With DFT-HSE06, we obtain for substitutional Be (BeC) in diamond (carbon) (charge 0, spin 1, about Cs symmetry, nucleus: C with 4 C at 1.54 Å, 4.45 Å from the atom with the most spin, mean of 2 alike) an isotropic ¹³C hyperfine coupling constant of 4.25 MHz, an axial component b of the carbon-13 hyperfine tensor (A∥ = a + 2b) of 1.43 MHz, a Voronoi spin population of the atom of 0.019 electrons, a s-projected spin magnetization within the atom's PAW sphere of 0.002 electrons and a p contribution to the site's PAW-sphere spin magnetisation of 0.013 electrons. With DD-PBE0 on HSE06 geometries, we obtain for a Zn-for-Si substitution (ZnSi) in zinc blende silicon carbide (3C polytype, charge -1, spin 1/2, about C3v symmetry, nucleus: C with 4 Si at 1.88 to 1.90 Å, 2.93 Å from the atom with the most spin, mean of 3 alike) an isotropic ¹³C hyperfine coupling constant of 12.2 MHz, an axial component b of the carbon-13 hyperfine tensor (A∥ = a + 2b) of 5.05 MHz and a Voronoi spin population of the atom of 0.046 electrons.